Computed values

rhombohedral MoZn₂ (space group R-3m, #166) by HSE06 hybrid DFT => electronic DOS in a window of about ±0.2 eV centered on the Fermi energy 0.388 states/eV per atom, Fermi velocity averaged over the Fermi surface 5.260 10⁵ m/s
orthorhombic Rb₂PdSe₂ (space group Immm, #71), cell parameters taken from Cs₂PdSe₂ by evGW0@r²SCAN => theoretical direct gap E_g,dir 2.942 eV
MgZn3O4 (space group P-4m2), +3% biaxial strain in the (001) plane by r2SCAN meta-GGA => elastic strain energy 5.966 meV per atom, mean biaxial stress (tension positive) 2.428 GPa
FeSi2 (space group P4/mmm), -2.4% biaxial strain in the (001) plane by SG4 => electronic DOS in a window of about ±0.2 eV centered on the Fermi energy 0.363 states/eV per atom, Fermi velocity averaged over the Fermi surface 2.846 10⁵ m/s, elastic strain energy 19.22 meV per atom, mean biaxial stress (tension positive) -10.95 GPa
tetragonal LiCuAl₂Se₄ (space group I-42m, #121) by PET-OMat-S (machine-learned potential) => formation energy per atom -0.84 eV per atom
Ga4NP2As (space group Pmm2), on the lattice of Ga4NP2Sb by GGA-PBEsol (remark: without LO-TO splitting) => highest Γ-point phonon frequency 430 cm-1
trigonal MgLaNi₂Ge₂ (space group P-3m1, #164) by DFT-LDA => electronic DOS in a window of about ±0.2 eV centered on the Fermi energy 0.634 states/eV per atom
hexagonal ScInS₂ (space group P6₃/mmc, #194) by HSE03 => lowest zone-center optical phonon frequency (negative if imaginary) 31.25 cm-1
FrCs4HBr4 (space group I4/m) by HSE06 hybrid DFT => theoretical direct gap E_g,dir 4.100 eV
Cu2InGaSe4 (space group I-4) by GW (G0W0 from PBEsol) => theoretical direct gap E_g,dir 2.251 eV
BaAl2S2Se2 (space group Cccm) by r2SCAN meta-GGA => cell parameter a 6.086 Å, unit-cell parameter b 11.28 Å, c 11.26 Å, mass density 3.551 g/cc, average distance from each atom to its closest neighbor 2.451 Å
monoclinic Li₂ZnSiS₂Te₂ (space group C2, #5) by GGA-PBEsol => lowest zone-center optical phonon frequency (negative if imaginary) 65.95 cm-1, average high-frequency dielectric constant 6.562, long-wavelength index of refraction (isotropic average) 2.562
cubic Ba₂AlTaO₆ (space group Fm-3m, #225), at 2 gigapascals by DFT-LDA => lowest zone-center optical phonon frequency (negative if imaginary) 143.2 cm-1, average high-frequency dielectric constant 4.706, long-wavelength index of refraction (isotropic average) 2.169, double refraction (n_e − n_o) 0.000
trigonal MoCu₂Au₂ (space group P-3m1, #164) by HSE06 hybrid DFT (remark: without LO-TO splitting) => highest Γ-point phonon frequency 228 cm-1
hexagonal TiAl₃ (space group P6₃/mmc, #194) by AM05 => electronic DOS in a window of about ±0.4 eV centered on the Fermi energy 0.592 states/eV per atom
Mo4CoP (space group I422) by GGA-PBEsol => mean atomic volume 13.6 Å³/atom